{"compound": "Fe3Ni2", "space_group": "Pmna", "system": "(100) surface, 4.0 Å film", "method": "HSE06 hybrid DFT", "remark": "doubtful: the cells may be in different spin or electronic states, so their differences needn't come from the stated change", "electronic density of states near the Fermi level (within about 0.2 eV) [states/eV per atom]": 0.360, "spin polarisation near the Fermi level [%]": -43.21, "maximum atom-resolved spin moment [μB]": 3.197}
{"compound": "ordered ZnSe0.2Te0.8", "space_group": "I-4m2", "system": "Al replacing Zn (Al_Zn) (site 2 of 3), 1 in 15", "method": "optB88-vdW", "theoretical max. energy gap near EF [eV]": 0.954, "theoretical gap between the highest occupied and lowest unoccupied levels [eV]": 0.000}
{"compound": "Ca2RuZn6 intermetallic", "space_group": "P-3m1", "method": "PET-OMAD-S (machine-learned potential)", "mean atomic volume [Å³/atom]": 17.5}
{"compound": "BaFeSi3", "system": "(100) film, about 8 Å thick (on the ordered crystal's own axes)", "method": "HSE06 hybrid DFT", "electronic density of states near the Fermi level (within about 0.2 eV) [states/eV per atom]": 0.199, "spin polarisation near the Fermi level [%]": 21.33, "maximum atom-resolved spin moment [μB]": 2.788}
{"compound": "TaNb2Al9 intermetallic", "space_group": "C2/m", "system": "(100) slab, 12.8 Å film", "method": "r2SCAN meta-GGA", "avg. NN distance rNN [Å]": 2.692, "slab thickness between the outermost nuclei [Å]": 11.71, "shortest interatomic contact [Å]": 2.624}
{"compound": "cadmium mercury telluride (Cd2HgTe3)", "space_group": "Cc", "system": "(010) slab, 6.9 Å film", "method": "HISS", "theoretical electronic band gap [eV]": 2.23}
{"compound": "Cr3Pd7 intermetallic", "space_group": "C2/m", "system": "(100) slab, 13.5 Å film", "method": "r2SCAN meta-GGA", "remark": "not the ground state", "electronic density of states near the Fermi level (within about 0.2 eV) [states/eV per atom]": 0.971, "spin polarisation near the Fermi level [%]": 60.11, "maximum atom-resolved spin moment [μB]": 3.748}
{"compound": "YZnRhGe2", "space_group": "I-4m2", "method": "HSE06 hybrid DFT", "electronic density of states near the Fermi level (within about 0.4 eV) [states/eV per atom]": 0.309}
{"compound": "SrCaSi4", "space_group": "P-3m1", "system": "Na substituting for Ca, 1 in 4", "method": "vdW-DF-C09", "ΔE_sub [eV]": 1.54}
{"compound": "Fe6CoPt intermetallic", "space_group": "Pmmm", "system": "Ag replacing Pt (Ag_Pt), 1 in 4", "method": "DFT (PBEsol)", "unit-cell parameter a [Å]": 2.888, "lattice constant b [Å]": 4.066, "unit cell dimension c [Å]": 8.066, "mean distance between the dopant and its 14 nearest neighbours [Å]": 2.686, "relative change in volume per atom [%]": 0.133}
{"compound": "(001)-oriented ordered Mg0.25Zn0.75O surface", "space_group": "C2/m", "system": "11.1 Å film", "method": "HSE06 hybrid DFT", "surface energy [J m-2]": 0.69}
{"compound": "GaSe2TeY4", "space_group": "P2/m", "method": "r2SCAN-L", "electronic density of states near the Fermi level (within about 0.4 eV) [states/eV per atom]": 0.372}
{"compound": "potassium sodium vanadium oxide (KNa2VO4)", "system": "(100) slab, about 14 Å thick (on the ordered crystal's own axes), with S for the outermost O", "method": "DFT (PBEsol)", "theoretical minimum direct band gap [eV]": 2.074}
{"compound": "RuNi2Ga3 intermetallic", "space_group": "P4/mmm", "method": "HISS+SOC", "electronic density of states near the Fermi level (within about 0.2 eV) [states/eV per atom]": 0.235}
{"compound": "LaPtNi2 intermetallic", "space_group": "C2/m", "system": "neutral La monovacancy (V_La) (16-fold site), 36-atom cell", "method": "r2SCAN+rVV10", "electronic density of states near the Fermi level (within about 0.4 eV) [states/eV per atom]": 0.689, "spin polarisation near the Fermi level [%]": -34.18, "total magnetic moment per cell [μB]": 5.796, "maximum atom-resolved spin moment [μB]": 0.505}
{"compound": "(010)-oriented double perovskite Ca2FeO6Re surface", "system": "8.3 Å film", "method": "DFT (PBEsol)", "remark": "doubtful", "electronic density of states near the Fermi level (within about 0.2 eV) [states/eV per atom]": 0.248, "spin polarisation near the Fermi level [%]": -94.37}